compound; space group; method; ΔEf [eV atom⁻¹]
tetragonal MgGa₂GeN₄; P4̄2m; r²SCAN; -0.61
tetragonal V₂RuAu; P4/nmm; r²SCAN; -0.22
monoclinic Tl₂Ge₂O₅; C2; HSEsol; -1.36
tetragonal SrTh₅Sb₃; I4/mmm; r2SCAN+rVV10; -0.79
MoIrPt7; Fmm2; LDA; -0.19
orthorhombic Rb₇Al₆Si₆; Fmmm; r2SCAN+rVV10; -0.08
orthorhombic GaSiAs; Imm2; r²SCAN; -0.28
rhombohedral ordered YTe₀.₅Se₀.₅; R3m; PBEsol; -1.67